## ordered Mg0.25Cd0.75Se0.25Te0.75 (Cm)
HSE06 results
mean distance d_avg of the 4 nearest atoms from the Mg site: 2.750 Å

## Cu2MgSnS3Se (Cc)
r²SCAN results
mean distance d_avg of the 4 nearest atoms from the Mg site: 2.487 Å

## Mg6S2Se3Te (Pm)
r²SCAN results
mean distance d_avg of the 4 nearest atoms from the Mg site: 2.570 Å

## magnesium molybdate (C2/c)
rVV10 results
mean distance d_avg of the 4 nearest atoms from the Mg site: 2.068 Å